Simulation summary

FeNiTi2O6 (R3) by SevenNet-0 (machine-learned potential) → bulk modulus B_0 131 GPa
SnZr₂Ba₃O₉ (P4/mmm) by rigid-ion Morse (force field) → bulk modulus B_0 171 GPa
CoBi2GeO6 (R3) by PET-OMat-S (machine-learned potential) → bulk modulus B_0 97 GPa
In3GaP4 (P-43m) by PET-OMAD-S (machine-learned potential) → bulk modulus B_0 67 GPa
B2 YMg by r2SCAN → bulk modulus B_0 44 GPa [experimental value: bulk modulus 42 GPa (Voigt average from measured stiffnesses)]
TaNiO₄ (Cmmm) by MACE-MPA-0 (machine-learned potential) → bulk modulus B_0 135 GPa
InScO3 (R3c) by PBE → bulk modulus B_0 162 GPa
ZrSiSe (P4/nmm), keeping the ZrSiS lattice by MACE-MPA-0 (machine-learned potential) → bulk modulus B_0 210 GPa [experimental value: ZrSiSe (tetragonal P4/nmm): bulk modulus 80 GPa (298 K, Birch-Murnaghan fit, B0' = 16, high-pressure synchrotron XRD)]
TiMo7 (P2/m) by PET-OMAD-S (machine-learned potential) → bulk modulus B_0 238 GPa
WSnO₅ (Cc) by PET-OMat-S (machine-learned potential) → bulk modulus B_0 83 GPa
RhMnTi₂ (P4/mmm) by PET-OMat-S (machine-learned potential) → bulk modulus B_0 185 GPa
HfTi4N5 (R-3m) by GFN1-xTB (tight binding) → bulk modulus B_0 224 GPa
AuCsC₂N₂ (R3̄) by SevenNet-0 (machine-learned potential) → bulk modulus B_0 12 GPa
Ge₃S₄Se₂ (P3̄m1) by PBE+D3(BJ) → bulk modulus B_0 40 GPa
Co₉PtFeMn (P3m1) by MACE-MPA-0 (machine-learned potential) → bulk modulus B_0 167 GPa
Mg₂Ba₂Li₂O₅ (P3̄m1) by rigid-ion Morse (force field) → bulk modulus B_0 96 GPa
Hg₆S₂Se₃Te (P3m1), keeping the Cd₆S₂Se₃Te lattice by LDA → bulk modulus B_0 65 GPa
NbScB₄ (P6/mmm) by PBEsol → bulk modulus B_0 249 GPa
Ba2Mn2As2O (P63/mmc) by PBEsol (remark: not the ground state) → bulk modulus B_0 55 GPa
H₁₂CrP₄Cl₂I (C2/m) by PET-OMat-S (machine-learned potential) → bulk modulus B_0 5 GPa
zinc-blende ZnS (F-43m) by PBEsol → bulk modulus B_0 78 GPa [experimental value: bulk modulus 77.1 GPa (sphalerite, 298 K, adiabatic)]
GeSi₄C₄Sn (P3m1) by MACE-MPA-0 (machine-learned potential) (remark: doubtful: it relaxed to a cell whose proportions differ from the given one's by over 8%) → bulk modulus B_0 135 GPa
LaSc2LuO6 (R3) by PBEsol → bulk modulus B_0 151 GPa
FeSi-type RuSi by PET-OMAD-S (machine-learned potential) → bulk modulus B_0 203 GPa
K4Bi3 (Cmcm) by PET-OMat-S (machine-learned potential) → bulk modulus B_0 13 GPa
ordered Sr₀.₅Ba₀.₅F₂ (P4/mmm) by PET-MAD-S 1.6 (machine-learned potential) → bulk modulus B_0 66 GPa
MgCl₂ (I4̄2d) by PBE → bulk modulus B_0 4 GPa
polar orthorhombic ZrO₂ by RPBE → bulk modulus B_0 143 GPa [experimental value: ZrO2 (phase not stated): bulk modulus 212 GPa]
NdSH (P4/nmm) by PBE → bulk modulus B_0 73 GPa
HgCd₅STe₅ (Cm) by Stillinger-Weber (force field) → bulk modulus B_0 45 GPa
Pb₂SbF (P4/mmm), keeping the Ba₂SbF lattice by RPBE → bulk modulus B_0 14 GPa
Ga₂O₃ (R3̄) by SevenNet-0 (machine-learned potential) → bulk modulus B_0 158 GPa [experimental value: Ga2O3 (β, C2/m): bulk modulus 202 GPa]